Calculated properties

With MACE-MPA-0 (machine-learned potential), we obtain for Lu4Pt4AlGa (C2/m) a bulk modulus of 119 GPa.
Calculations on In2S2Te (Cc) with HSE06 yield a bulk modulus of 19 GPa.
Calculations on Li6YLuAs4 (C2/m) with PET-MAD-S 1.6+D3(BJ) (machine-learned potential) yield a bulk modulus of 59 GPa.
With PBEsol, we obtain for SrTlAlTeSe3 (Aem2) a bulk modulus of 28 GPa.
With PBEsol, we obtain for HfTiSi (P-62m) a bulk modulus of 153 GPa.
Calculations on W3Ta (P4/mmm) with PBEsol yield a bulk modulus of 297 GPa.
With LDA, we obtain for InBPAs (P3m1) a bulk modulus of 89 GPa.
Calculations on Mg2Zn2SnSiO8 (C2/m) with rigid-ion Morse (force field) yield a bulk modulus of 156 GPa.